Simulation summary

a substitutional nitrogen impurity (N_O) in an amorphous oxide of In and Ga in the atomic ratio 1:1 (at an O site originally bonded to Ga at 1.84 Å, Ga at 1.84 Å, In at 2.18 Å) was studied in HSE06 (remark: a learned potential made the glass; not checked against measurements, and a related check on crystals missed; a single hole may be bound too weakly; one site in one model; includes a lasting rearrangement of the glass), where its donor level (0/+) below Ec equals 0.34 eV and its donor level (0/+) above Ev equals 2.47 eV.
Cl on O's site in amorphous InGaZnO4 (cooled at 270 K/ps) (at an O site originally bonded to Ga at 1.82 Å, In at 2.14 Å, In at 2.32 Å) was studied in HISS (remark: a learned potential made the glass; not checked against measurements; one site in one model; includes a lasting rearrangement of the glass), where its transition level (-/+) below Ec equals -0.25 eV.